First-principles data

- α-quartz SiO2 (P3221), Y on Si's site, charge +1, spin 1, about C1 symmetry, nucleus: O with 2 Si at 1.61 Å, 2.6 Å from the atom with the most spin: r2SCAN on HSE06 geometries (remark: a lower, rearranged state exists) quadrupole coupling eQVzz/h of ¹⁷O -5.11 MHz, net spin on the atom (in its Voronoi cell) 0.027 electrons
- monoclinic HfO2 (P21/c), substitutional Si impurity at the Hf site (SiHf), charge -1, spin 1/2, about C1 symmetry, nucleus: O with 1 Si at 1.67 Å and 2 Hf at 2.10 to 2.18 Å, 1.67 Å from the atom with the most spin: r2SCAN on HSE06 geometries quadrupole coupling eQVzz/h of ¹⁷O -2.81 MHz, net spin on the atom (in its Voronoi cell) 0.052 electrons